Simulation summary

1. monoclinic AlCa3Ga2NbO14Si2 in C2, no. 5: r2SCAN+D3(BJ) average ε∞ 3.289, long-wavelength refractive index n∞ averaged over polarisation directions 1.813